Calculations on intermetallic Y$_7$Ir$_6$ (space group R-3m, No. 166) with r2SCAN yield an energy of formation of -0.87 eV/atom.

With r2SCAN+rVV10, we obtain for CO2 (space group Pa-3) a net moment of 0.00 μB/atom.